formula & symmetry & system & functional & remark & result \\
\hline
monoclinic Ga$_{2}$O$_{3}$ & - & carbon atom occupying an oxygen lattice site complexed with a beryllium atom occupying a gallium lattice site (C$_\text{O}$–Be$_\text{Ga}$), charge: 0 e, spin: 1/2, sites: Ga (CN = 4, mean d(Ga–O) = 1.84 Å) and O (CN = 3, mean d(O–Ga) = 1.87 Å), approx. symmetry: C1 & r²SCAN on HSE06 geometries & this charge is never the stable one & combined contribution of all beryllium atoms to the net spin magnetisation 0.07 electrons; combined contribution of all carbon atoms to the net spin magnetisation 0.72 electrons; combined contribution of all gallium atoms to the net spin magnetisation 0.04 electrons; combined contribution of all oxygen atoms to the net spin magnetisation 0.17 electrons \\
wurtzite GaN & P63mc & Be on Ga's site next to a vacancy of Ga, charge -2, spin 1, about C1 symmetry & HSE06 & - & combined contribution of all beryllium atoms to the net spin magnetisation -0.01 electrons; combined contribution of all gallium atoms to the net spin magnetisation -0.02 electrons; combined contribution of all nitrogen atoms to the net spin magnetisation 2.02 electrons \\